[r2SCAN+rVV10] amorphous Si3N4 with 4.3 NH2 and 4.3 NH per nm², surface Si atom (bonded to 4 N; 3.6 Å below the adsorbate-free surface's top heavy atom) beside intact adsorbed RuO4, coverage 0.86 per nm² (remark: one small patch, and a learned potential made the glass; the surface is metastable, as it has a lower form; a bond of the surface opens): shortest Si-N bond distance = 1.73 Å, largest bond length d(Si–N) = 1.76 Å